Computed values

crystal, case, theory, remark, mean CN_eff(Ce), mean Ce bond distance [Å], mean QTAIM charge of Ce [e], average change in the vectors between bonded atoms far from any dopant [Å]
free-standing (001) slab of polar orthorhombic (Pca21) HfO2 with 6 cation layers, "1×2 slab, polar direction c, coverage of 2 OH⁻ (positive face) and 2 H⁺ (negative face) per 52 Å² cell, 1 substitutional Ce per cell on the Hf sublattice in the positive face's first cation plane", r2SCAN+rVV10, not checked against measurements, 4.6, 2.201, 2.35, 0.01